DFT results

a-InGaZnO (In:Ga:Zn = 2:1:2), O atom (bonded to 1 In and 2 Ga at 1.81 to 2.33 Å), defect-free, quenched sample 5 by r2SCAN with semicore states (remark: such values missed their lab check; a learned potential made the glass) => C_Q (e²qQ/h) of ¹⁷O 5.33 MHz
a-InGaZnO (In:Ga:Zn = 1:2:1), O atom (bonded to 1 In, 1 Ga and 1 Zn; 3.74 Å from the defect) at interstitial H (charge +1; as a hydroxyl; nearest metals Ga at 2.4 Å, Zn at 2.6 Å, Ga at 2.7 Å, Ga at 3.3 Å and In at 3.4 Å) by HSE06 on r2SCAN geometries (remark: such values missed their lab check; a learned potential made the glass) => C_Q (e²qQ/h) of ¹⁷O 4.96 MHz
a-In-Zn-O (cation ratio In:Zn = 1:1), O atom (bonded to 4 In at 2.09 to 2.33 Å), defect-free, quenched sample 7 by r2SCAN with semicore states (remark: such values missed their lab check; a learned potential made the glass) => C_Q (e²qQ/h) of ¹⁷O -1.59 MHz
a-Ga-Zn-O (cation ratio Ga:Zn = 2:1), O atom (bonded to 3 Ga at 1.84 to 1.98 Å), defect-free, quenched sample 3 by LAK on r2SCAN geometries (remark: such values missed their lab check; a learned potential made the glass; the sign means little, as η is near 1) => C_Q (e²qQ/h) of ¹⁷O -3.87 MHz